DFT results

Task: estimate the revPBE result for the neutral V(Cd) defect in CdAl4 (R-3m) (35-atom supercell, Cd-rich conditions) (remark: doubtful: it includes the strain energy of another functional's geometry).
Answer: defect formation enthalpy ΔH_f -0.4 eV

Task: estimate the r2SCAN+rVV10 result for the neutral V(Ge) defect in PdNiGe (P4/nmm) (24-atom supercell, referenced to the pure elements).
Answer: defect formation enthalpy ΔH_f 2.6 eV

Task: estimate the AM05 result for the neutral V(Mg) defect (site 2 of 4) in CdMg4S5 (Cm) (30-atom supercell, referenced to the pure elements).
Answer: defect formation enthalpy ΔH_f 6.1 eV

Task: estimate the PW91 result for the neutral Sb(Na) defect in NaMnSb (P4/nmm) (24-atom supercell, referenced to the pure elements) (remark: doubtful: it includes the strain energy of another functional's geometry).
Answer: defect formation enthalpy ΔH_f 1.9 eV

Q: What does SevenNet-0 (machine-learned potential) give for a neutral Ag vacancy in BaAgAs (P63/mmc) (24-atom cell, from the pure elements)?
A: The defect formation enthalpy ΔH_f is 0.4 eV.

Q: What does DFT-LDA give for the neutral V(Ge) defect (next to 1 C) in Ge3C (P63mc) (32-atom supercell, C-rich conditions) (remark: doubtful: it includes the strain energy of another functional's geometry)?
A: The defect formation enthalpy ΔH_f is 1.4 eV.

Task: estimate the DFT-LDA result for a neutral La vacancy in La2FeAlO6 (R-3) (40-atom cell, from the pure elements) (remark: doubtful: it includes the strain energy of another functional's geometry).
Answer: defect formation enthalpy ΔH_f 9.3 eV

Task: estimate the GGA-PBE result for a neutral Ge vacancy (site 6 of 6) in Ge5Si (R3) (24-atom cell, Ge-rich) (remark: doubtful).
Answer: defect formation enthalpy ΔH_f 2.3 eV

Task: estimate the GGA-PBE result for the neutral V(C) defect (site 7 of 7) in Sn2Si6C7Ge (P3m1) (48-atom supercell, referenced to the pure elements) (remark: doubtful: it includes the strain energy of another functional's geometry).
Answer: defect formation enthalpy ΔH_f 3.8 eV

Task: estimate the GGA-PBE result for the neutral Cu(i) defect in Ge5Si7 (Cm) (24-atom supercell, Ge-rich conditions).
Answer: defect formation enthalpy ΔH_f 1.5 eV

Q: What does TPSS give for the neutral C(i) defect in Ge7C (P3m1) (32-atom supercell, C-rich conditions) (remark: doubtful: it includes the strain energy of another functional's geometry)?
A: The defect formation enthalpy ΔH_f is 1.1 eV.

Q: What does r2SCAN+D3(BJ) give for the neutral V(O) defect in α-quartz silica (27-atom supercell, O-rich conditions) (remark: doubtful: it includes the strain energy of another functional's geometry)?
A: The defect formation enthalpy ΔH_f is 5.9 eV.